According to rev-vdW-DF2, the reaction Zr(N(CH3)2)4* → Zr(CH3NCH2)(N(CH3)2)3* + H* on Si-terminated ZrSi2(021) (axes c < a < b) has a carbon-hydrogen distance in the activated complex (bond being broken) of 1.45 angstrom, a ν‡ (magnitude of the imaginary frequency, fixed slab) of 1029 1/cm, a q_ads(TS), net Bader charge of -1.36 e and a zero-point energy contribution to the forward activation barrier of -0.17 eV. At the rev-vdW-DF2 level, the reaction CHCHC* → CCHC* + H* on Si-terminated TiSi(210) (axes b < c < a) shows a carbon-hydrogen distance in the activated complex (bond being broken) of 1.63 angstrom, a ν‡ (magnitude of the imaginary frequency, fixed slab) of 1022 1/cm, a q_ads(TS), net Bader charge of -2.38 e and a zero-point energy contribution to the forward activation barrier of -0.16 eV. At the rev-vdW-DF2 level, the reaction EtCpH* → (EtCp)* + H* on Ni/Si-terminated NiSi(111) (EtCpH: 1-ethylcyclopentadiene) shows a carbon-hydrogen distance in the activated complex (bond being broken) of 1.52 angstrom, a ν‡ (magnitude of the imaginary frequency, fixed slab) of 536 1/cm, a q_ads(TS), net Bader charge of -1.54 e and a zero-point energy contribution to the forward activation barrier of -0.18 eV. At the rev-vdW-DF2 level, CH3NH* → CH2NH* + H* on Rh(111) shows a carbon-hydrogen distance in the activated complex (bond being broken) of 1.50 angstrom, a ν‡ (magnitude of the imaginary frequency, fixed slab) of 833 1/cm, a q_ads(TS), net Bader charge of -0.20 e and a zero-point energy contribution to the forward activation barrier of -0.15 eV.